{"compound": "methylated amorphous SiO2 with 2.8 × 10¹⁴ Si-CH3/cm² and 1.4 × 10¹⁴ OH/cm² (SiOCH model)", "system": "reaction O-H* + Ru(C6H6)(chd) → O-Ru(chd)(C6H6·H)* (Ru(C6H6)(chd) = (benzene)(1,3-cyclohexadiene)ruthenium), 1.45 nm² surface unit cell, gas-phase pressure of 10 Pa", "method": "transition-state theory on r²SCAN+rVV10", "remark": "this method missed its lab check on sticking probabilities; a higher saddle may lie on the way; a lower path may exist; one patch of a glass that a learned potential made; the product can fall back, so it assumes a further step that takes 1 s; the slab may have a lower form; with estimated vibrations", "log10 of the net rate per site in s⁻¹, ignoring competing reactions (150 °C)": -16.8, "log10 of the net rate per site in s⁻¹, ignoring competing reactions (250 °C)": -16.6, "log10 of the net rate per site in s⁻¹, ignoring competing reactions (350 °C)": -16.5, "log10 of the net rate per site in s⁻¹, ignoring competing reactions (450 °C)": -16.3}
{"compound": "amorphous Si3N4 with 4.3 NH2 and 4.3 NH per nm²", "system": "reaction [C5H7O2]* + RuO4 → [C5H7O2]O2RuO2* at a full inhibitor layer of acetylacetone (enol) (bound by Hacac + NH2* → C5H7O2* + NH3; 3.4 per nm²), less one molecule per cell,, 1.16 nm² cell, gas at 10 Pa", "method": "transition-state theory on HSE06-D3(BJ)//r²SCAN+rVV10", "remark": "not checked against measurements; an unconfirmed saddle; its edge-sharing tetrahedra may be unusually reactive; one patch of a glass that a learned potential made; the product can fall back, so it assumes a further step that takes 1 s; the slab has a lower form; with estimated vibrations", "log10 of the net rate per site in s⁻¹, ignoring competing reactions (150 °C)": 2.4, "log10 of the net rate per site in s⁻¹, ignoring competing reactions (250 °C)": 2.0, "log10 of the net rate per site in s⁻¹, ignoring competing reactions (350 °C)": 1.8}
{"compound": "clean Ru(0001) surface", "system": "reaction [C4H10O3P]* + MoCl5 → Cl* + [C4H10O3P]MoCl4* at a full inhibitor layer of butylphosphonic acid (bound by BuPO3H2 → PC4H10O3* + ½ H2; 5.7 per nm²), less one molecule per cell,, 1.57 nm² surface unit cell, gas-phase pressure of 10 Pa", "method": "transition-state theory on rev-vdW-DF2//r²SCAN+rVV10", "remark": "not checked against measurements; each molecule is taken to wait as the bound ion; from a constrained structure, not a true saddle; includes a rearrangement of the surface; other bonds change too; the adsorbed precursor is ionized, so this holds only at about one per cell; the reference layer relaxed to a lower form; the top may be a constrained point on the way into the layer; with estimated vibrations", "log10 of the net rate per site in s⁻¹, ignoring competing reactions (250 °C)": 0.0, "log10 of the net rate per site in s⁻¹, ignoring competing reactions (400 °C)": 1.4, "log10 of the net rate per site in s⁻¹, ignoring competing reactions (550 °C)": 1.0}